First-principles data

We ran DFT (PBEsol) on a neutral magnesium-on-aluminum antisite defect in Mg₂TaAlB₈ in #191 (48 atoms/cell) and found that its density of states N(E) averaged over approximately EF ± 0.4 eV is 0.171 states/eV per atom.
We ran DFT (PBEsol) on MnFe₅Pd₂ in #47 and found that its density of states N(E) averaged over approximately EF ± 0.4 eV is 0.962 states/eV per atom, its electron spin polarization in an energy window around EF is -33.63 % and its max. atomic spin moment ms is 3.360 μB.
We ran r2SCAN meta-GGA on Hf substituting for Nb in NbRhNi4 in F-43m (1 in 4) and found that its density of states N(E) averaged over approximately EF ± 0.4 eV is 1.119 states/eV per atom.
When a lead-on-indium substitution in Pd₆InSb in #187 (1-in-6 replacement) is calculated with BEEF-vdW, the density of states N(E) averaged over approximately EF ± 0.4 eV is 0.451 states/eV per atom.